Simulation summary

an O vacancy near the interface of SiO2 on Si0.75Ge0.25(110) strained to Si, 5.1 Å into the amorphous SiO2 from interface 1, at a site bonded to 2 Si | HSE06 (remark: one site in one model; a metastable level; the carrier is trapped on other atoms nearby; its rebonding leaves an atom further out short of a bond; the defect moves or rebonds away from this site; not converged with the cell's size; this method missed its lab check) | thermodynamic charge-state transition energy (+2/+1) from the valence band top of Si$_{0.75}$Ge$_{0.25}$: 0.06 eV | CTL (+2/+1) depth below the Si$_{0.75}$Ge$_{0.25}$ CBM: 0.83 eV | trap energy E$_{T}$ − E$_{V}$ for the +2/+1 transition, with respect to the a-SiO$_{2}$ valence band: 3.88 eV | CTL (+2/+1) depth below the a-SiO$_{2}$ CBM: 3.59 eV
ML SnS (SnS structure), at +2% strain along the zigzag axis with the other axis held, in a form that is relaxed from a start with the two planes slid opposite ways, and the metals close together between the chalcogens, on the polar form's lattice | LDA (remark: not checked against measurements; the polar form has no barrier to reversal) | total energy with respect to the polar structure: 485.42 meV per 4-atom cell
breaking of the Ga–As bond in the GaAs model compound Ga(OH)$_{2}$(H$_{2}$O)-AsH$_{2}$ by ethanoic acid under aqueous conditions, with 3 extra explicit water molecules and 1 M etchant, route where the new group first attaches to the metal | LC-ωPBE-D3(BJ)/SMD//B3LYP-D4 (remark: this method missed its lab check; in ωB97M-V/SMD it lies below a neighboring minimum, so is no barrier from that side; includes the metal's uptake of water; the metal may hold too few waters) | ΔG$_{TS1}$ referenced to the separate reactants (Ga–O bond making and H transfer, T = 25 °C): -9.4 kJ/mol
amorphous Ga-Zn oxide (Ga:Zn = 2:1), O atom (neighbours Ga at 1.82 Å (which has 4 O), Ga at 1.89 Å (5 O), Ga at 2.00 Å (5 O)), defect-free, quenched sample 4, 1 eV broadening, energy scale calibrated to ZnO's measured peak | LAK with a full core hole on r2SCAN geometries (remark: not checked against measurements; a learned potential made the glass) | cross section at the 1st of 3 maxima in the O K-edge NEXAFS spectrum: 1.20 Mb | σ$_{abs}$ at O K-edge peak 2 of 3: 0.68 Mb | O K-edge XANES intensity at the top of peak 3 of 3 (as a cross section): 0.40 Mb